Task: estimate the DFT-r2SCAN result for Cl substituting for Ir at the Σ5 (310)[001] symmetric tilt grain boundary in IrAl with the CsCl structure (substituting on the most compressed Ir site, one solute atom per 0.85 nm²) (remark: not checked against measurements).
Answer: E_seg relative to a substitutional site in bulk IrAl (negative if bound) -0.57 eV